DFT results

trigonal BaSrCoF6 in P-31c; r2SCAN+U; Bader volume averaged over Ba sites 26.7 Å³; Bader volume averaged over Sr sites 17.4 Å³; Bader volume averaged over Co sites 9.3 Å³; Bader volume averaged over F sites 17.6 Å³
hexagonal Ba3Sr3AgZn2 in P-62m; DFT-r2SCAN; net magnetization 0.0 μB per atom
PbNiF6 in R-3; r2SCAN+U shifted to the HSE06 gap; photon energy at which the direct absorption coefficient reaches 1 μm⁻¹ 3.55 eV; calculated optical absorption onset relative to E_g 0.42 eV; photon energy at which the direct absorption coefficient reaches 10 μm⁻¹ 4.16 eV; direct optical absorption coefficient α at λ = 589 nm 0.00 per μm; ideal solar cell efficiency η (thickness L = 0.5 μm, direct absorption) 1.3 %
tetragonal Ba2Sc2O5 in P4/mmm; DFT-r2SCAN; m_n* parallel to the (001) plane 0.74 m_0; m_e*[001] 0.80 m_0